First-principles data

At the SOGGA level, the Y-Rh-Ag compound Y$_{3}$Rh$_{2}$Ag (P4/mmm) (remark: doubtful) shows a density of states N(E) averaged over approximately E$_{F}$ ± 0.2 eV of 0.723 states/eV per atom.
At the r²SCAN level, cobalt nickel silicide (Co$_{3}$NiSi$_{8}$) (Pm$\bar{3}$m) shows a cell volume per atom of 13 Å^3/atom.
According to HSE, SnPb$_{2}$STe$_{2}$ (P$\bar{3}$m1) (remark: doubtful: it includes the strain energy of another functional's geometry) has a formation energy per atom of -0.4 eV per atom.
According to r²SCAN, K$_{4}$H$_{2}$ClBr (P2/m) ((001) biaxial strain, ε = +1.5%) (remark: without LO-TO splitting) has a highest Γ-point phonon frequency of 600 1/cm.
According to DD-r²SCANH, cadmium zinc selenide (Cd$_{3}$Zn$_{4}$Se$_{7}$) (R3m) has a computed bandgap of 1.9 eV.
According to LDA+U, FeKO$_{6}$Cl (P312) has a magnetic moment per atom of 0.2 Bohr magnetons per atom.
At the HISS level, the Pt-Zn-Ga compound PtZn$_{2}$Ga (P4/mmm) shows a computed bandgap of 0.0 eV.
According to PET-OMat-S (machine-learned potential), manganese aluminum gallium germanide (Mn$_{4}$Al$_{3}$GaGe$_{4}$) (I4mm) has a Hill-averaged shear modulus G$_{H}$ of 56.91 GPa, a Hill Young's modulus E$_{H}$ of 147.0 GPa, a C11 of 215.2 GPa, a C12 of 68.95 GPa, a C13 of 65.93 GPa and a C33 of 225.6 GPa.